Simulation summary

Calculations on the (101) surface plane of Cr$_{2}$BaAs$_{2}$ in I4/mmm, no. 139 (thickness t = 3.8 Å) with DFT-PBEsol (remark: not the ground state) yield a mean distance to the nearest neighbour of 2.580 Å, a distance between the film's outermost nuclei of 2.531 Å and a shortest distance between two atoms of 2.419 Å.